An O atom (bonded to 2 In and 1 Ga; 3.17 Å from the defect) at interstitial H (charge +1; as a hydroxyl; nearest metals Ga at 2.5 Å, Ga at 2.5 Å, In at 2.7 Å, In at 2.7 Å and In at 3.0 Å) in non-crystalline InGaZnO₄ formed by cooling at 3 kelvin per picosecond was studied in LAK on r2SCAN geometries (remark: such values missed their lab check; a learned potential made the glass), where its quadrupole coupling C_Q of ¹⁷O equals 5.33 MHz.